When LiAsO2 (R-3m) is calculated with DFT (PBE), the effective mass of electrons is 0.41 mₑ.
When rhombohedral BiAlO<sub>3</sub> (R3m, no. 160) (biaxially strained by -3% in the (0001) plane) is calculated with DFT (PBE), the effective mass of electrons is 0.30 mₑ.